Formula, Case, Method, Remark, Result
clean (110) surface of RuO2, "etch step *OH + *OH → *O + H2O(g) (H2O forming from OH and a neighbouring OH; once the site has reacted with 2 HCl), 1.18 nm² surface cell", r²SCAN+rVV10, not checked against measurements; a better way to the gas may need less; r2SCAN+rVV10's magnetism here may be an artefact; the initial surface may have a lower form, "overall barrier height with desorption, max(Ej − Ei) for state j after state i 3.18 eV"
CuCl (110) surface, "ligand transfer Cl* + Hdmae → dmae* + HCl (dmae = 2-dimethylaminoethoxide), which hands dmae to a top Cu atom (originally bonded to 3 Cl), 1.60 nm² surface cell", r²SCAN+rVV10, "this method missed its lab check on barriers; a bond has opened before the start, over an unknown barrier; a lower path may exist; other bonds change too; the product has a lower form; the saddle may be that of another motion; the whole slab distorted, so it may not be the real surface", "overall barrier height with desorption, max(Ej − Ei) for state j after state i 2.15 eV"
amorphous AlOF, "ligand transfer F* + AlCl3 → Cl* + AlFCl2, which hands Cl to a top Al atom (originally bonded to 4 F and 2 O), 1.39 nm² surface cell", HSE06-D3(BJ)//r²SCAN+rVV10, r2SCAN+rVV10 missed its lab check on barriers; a higher saddle may lie on the way; a more strongly bound state lies off this path; one site of one small amorphous model; the saddle covers only part of the step; the saddle may be that of another motion; the starting site has a lower form, "overall barrier height with desorption, max(Ej − Ei) for state j after state i 1.84 eV"
inward migration of oxygen at the Co/Si-terminated (110) surface of CoSi2, "O coverage 9.9 nm⁻² (8 per cell), least strongly bound atom, lowest-energy subsurface site at depth ≤ 2.15 Å → lowest-energy site at depth 2.15–4.3 Å, others stay on the surface", RPBE on rescaled rev-vdW-DF2 geometries, "not checked against measurements; metastable, as a structure with a displaced host atom lies lower", overall activation barrier Ea (not ZPE-corrected) 2.09 eV
clean (110) surface of GaSb, "etch step *Ga + *SbH2 + HF(g) → *Ga-F + SbH3(g) (HF turning SbH2 into SbH3; once the site has reacted with 2 HF), 1.58 nm² surface cell", r²SCAN+rVV10, not checked against measurements; a better way to the gas may need less; a higher saddle may lie on the way; the reference surface relaxed to a lower form, "overall barrier height with desorption, max(Ej − Ei) for state j after state i 1.61 eV"
Ta(110) with 3.3 F per nm² on its terrace, "etch step *TaF + *F → TaF2(g) (the Ta is an adatom, and takes F from the terrace), 1.23 nm² cell", rev-vdW-DF2//r²SCAN+rVV10, not checked against measurements; a higher saddle may lie on the way; its electronic state is in doubt; the open-shell product is less sure, "overall barrier height with desorption, max(Ej − Ei) for state j after state i 4.62 eV"
inward diffusion of S at the Ru(0001) surface, "1.7 S atoms/nm², from its most stable site on the surface to that 2.15 to 4.3 Å deep", RPBE on rescaled rev-vdW-DF2 geometries, not checked against measurements; the saddle leads to a state with a displaced host atom, overall activation barrier Ea (not ZPE-corrected) 6.57 eV
"fluorinated rutile SnO2(110), with 9.3 F per nm²", "ligand transfer F* + AlCl2(CH3) → Cl* + AlFCl(CH3), which hands Cl to a top Sn atom (originally bonded to 5 O and 1 F), 1.29 nm² cell", rev-vdW-DF2//r²SCAN+rVV10, r2SCAN+rVV10 missed its lab check on barriers; a lower path may exist; sensitive to the slab's thickness; the product has a lower form, "overall barrier height with desorption, max(Ej − Ei) for state j after state i 2.67 eV"